DFT results

Task: estimate the LDA result for BaZnSeS (P2/m, #10).
Answer: formation energy -1.34 eV per atom